DFT results

| Crystal | Symmetry | System | Theory | Remark | Result |
|---|---|---|---|---|---|
| GaAlO3 | R3c | +3% uniaxial strain along [0001], other dimensions held | DFT (PBEsol) | - | average distance from each atom to its closest neighbor 1.901 angstrom; minimum first-shell distance around Ga 1.930 angstrom; longest Ga–neighbour distance in the first coordination sphere 2.111 angstrom |
| CoMo$_{2}$ | No. 225 | - | DFT-LDA | not the ground state | density of states within about 0.2 eV of the Fermi energy 1.390 states/eV per atom; mean magnitude of the group velocity on the Fermi surface 3.194 10⁵ m/s; electron spin polarization in an energy window around E$_{F}$ 4.18 % |
| pyrolusite (manganese(IV) oxide) | - | +2.25% strain along the [110] axis, no transverse cell relaxation | DFT (PBEsol) | - | net magnetic moment μ 0.01 μB per atom |
| half-Heusler ZrNiGe | F-43m | - | DFT (PBE) | - | conduction-band effective mass 0.67 m₀ |